Simulation summary

* Ba₈Cd₃Cu₃Zn₂ in P1: SevenNet-l3i5 (machine-learned potential) (remark: doubtful: it relaxed to a cell whose proportions differ from the given one's by over 8%) energy of formation -0.19 eV/atom
* Ta3W3Mo2 in Cmm2: MACE-MPA-0 (machine-learned potential) shear modulus (Hill average) 98.59 GPa, Young's modulus (Hill average) 266.1 GPa, Poisson's ratio (Hill average) 0.349, longitudinal speed of sound in a polycrystal 5.163 km/s, transverse speed of sound in a polycrystal 2.484 km/s, elastic Debye temperature 325.2 K